crystal  space group  case  experimental value  theory  result
Y2Zr2Rh  I4/mmm  -  -  r²SCAN  mass per unit volume 6.27 g/cc; energy above the convex hull of competing phases 198 meV per atom; atomization energy per atom 5.22 eV/atom; N(EF) 1.22 per eV per atom
BaSrMgP2  Cmc2_1  -  -  Boltzmann equation in r2SCAN+rVV10  relative coherence contribution to the lattice thermal conductivity at 300 K (BTE, r2SCAN) 4.03 %; κph anisotropy ratio (max/min, 300 K, r2SCAN-BTE) 2.35; lattice thermal conductivity along the least conductive direction at 300 K (BTE, r2SCAN) 1.67 W/mK; r2SCAN BTE mode-averaged phonon linewidth normalized by frequency at 300 K 1.66 %; r²SCAN+rVV10 κl,avg at T = 300 K 2.83 W/mK
Aurivillius-phase barium bismuth tantalate  I4/mmm  -  -  HSE06  computed lowest direct bandgap 3.89 eV
TaGeH  P-6m2  -  -  r²SCAN  formation energy per atom -0.2 eV/atom
Ca3Bi2O  Cmcm  -  -  HSE06  computed band gap 0.0 eV
CrVMoO7  P-1  -  -  r2SCAN+U  phonon mean free path at 50% cumulative lattice thermal conductivity at 300 K (BTE, r2SCAN+U) 5.8 nm; four-phonon contribution to the total scattering rate of heat-carrying phonons at 300 K (BTE, r2SCAN+U) 28.5 %
Hf2Zr2N3  C2/m  (201) slab  -  r²SCAN  work function Φ 3.4 eV
spinel CdIn2O4  Fd-3m  -  -  r²SCAN  phonon thermal conductivity κph in the direction where it is highest, from the Boltzmann equation with r2SCAN at 300 K 16.48 W/mK
Tb7NiI12  R-3  -  -  Meep, on r2SCAN with the gap of HSE06  ER of the wire-grid polarizer (WGP) at 248 nm 22.3 dB; WGP transmittance at 248 nm 50 %
GaSiTe  R-3m  -  -  rev-vdW-DF2  mass per unit volume 4.63 g/cc; energy above the convex hull of competing phases 33 meV per atom
La2Al2Ge3  C2/m  -  -  r2SCAN with the coupling to phonons  linear specific heat coefficient γel (r2SCAN, incl. any SOC correction) 14.24 mJ/(mol K²)
Ag5Cl7  P-1  -  -  r2SCAN+rVV10  atomic volume 22 Å³/atom
V2WCr  Immm  -  -  r²SCAN  magnetic moment per atom 0.0 μB/atom
Pt2Te  P63/mmc  -  -  Eliashberg theory (on r2SCAN's linear response, with PBEsol's spin-orbit correction)  linear specific heat coefficient γel (r2SCAN, incl. any SOC correction) 5.44 mJ/(mol K²); superconducting transition temperature from anisotropic Eliashberg theory in r2SCAN, including any correction for spin-orbit coupling 0.7 K; λep (r2SCAN, with any SOC correction) 0.47; superconducting critical temperature Tc (isotropic Migdal–Eliashberg, r2SCAN, with any spin–orbit coupling correction) 0.6 K; clean-limit London penetration depth (r2SCAN, with any spin-orbit correction) 44 nm; coherence length ξ of the defect-free superconductor from r2SCAN, with any correction for spin-orbit interaction 1066 nm
Mg5CdS6  C2/m  (10-1) slab  -  r²SCAN  specific surface energy 0.5 J/m^2
Ba2TeCl2  P-3m1  -  -  r²SCAN  mass per unit volume 4.20 g/cc; energy above the convex hull of competing phases 9 meV per atom; atomization energy per atom 4.39 eV/atom
CuMgInTe3  I-42d  -  -  r2SCAN+rVV10  mass per unit volume 5.23 g/cc; energy above the convex hull of competing phases 17 meV per atom; atomization energy per atom 3.23 eV/atom
Rb2Pb4O7  P-1  element: Rb  -  r2SCAN, harmonic  r2SCAN rms vibrational amplitude of Rb per Cartesian direction at 298 K 0.134 Å
Ba3Si2As4  C2/c  -  -  r2SCAN+rVV10  magnetic moment per atom 0.0 μB/atom
strontium pyroantimonate (Sr2Sb2O7)  Imma  -  -  HSE06  computed lowest direct bandgap 3.74 eV; mass per unit volume 5.90 g/cc; energy above the convex hull of competing phases -42 meV per atom
YSc2Rh  Pnma  -  -  PBEsol  magnetic moment per atom 0.0 μB/atom
Sr5Cr5O14  R-3m  -  -  r²SCAN  formation energy per atom -2.7 eV/atom
Y4S5  I4/m  wavelength: 633, thickness: 10  -  r2SCAN, from the optical spectrum  free-carrier plasma energy 4.27 eV
Sr6MgSn(BO3)6  R-3  (10-11) surface  -  r²SCAN  specific surface energy 1.1 J/m^2
CaAgSn  P-6m2  -  -  r²SCAN  square root of the Fermi-surface average of v_F² 6.12 10⁵ m/s
AgCuHgSnTe4  I-4  -  -  Meep, on r2SCAN  ER of the wire-grid polarizer (WGP) at 365 nm 24.8 dB; WGP transmittance at 365 nm 67 %
YHf3N4  Cmmm  -  -  r²SCAN  square root of the Fermi-surface average of v_F² 9.67 10⁵ m/s; intraband plasma frequency for a-axis polarisation 7.44 eV; plasma frequency ωp along b 7.12 eV; ωp (E ∥ c) 6.97 eV
chalcopyrite lithium indium telluride  -  -  band gap 1.5 eV (tetragonal, direct)  r²SCAN  computed band gap 1.9 eV
Y3Ag2Ga9  Immm  -  -  r²SCAN  modulus of elasticity in shear 37 GPa; E 97 GPa
Hf4SiC2  Cmcm  -  -  r²SCAN  bulk modulus B 185 GPa
antiperovskite Sm3InN  -  -  -  r²SCAN  modulus of elasticity in shear 62 GPa; E 150 GPa
Au4GeO4  P42/n  -  -  AMSET without the carriers' screening of phonons (r2SCAN's bands fitted to HSE06's, with spin-orbit coupling)  hole mobility at 600 K (AMSET) 9 cm²/Vs; peak thermoelectric power factor (PF) for holes calculated with AMSET at 600 K 11.3 μW/(cm K²); S (AMSET, p = 10¹⁹ cm⁻³, T = 600 K) 499 μV/K; peak p-type ZT at 600 K with an assumed lattice thermal conductivity 0.54; hole mobility μh at 600 K along the second-highest-mobility axis (AMSET) 10 cm²/Vs; hole POP scattering rate at 600 K (undoped crystal) 72.2 per ps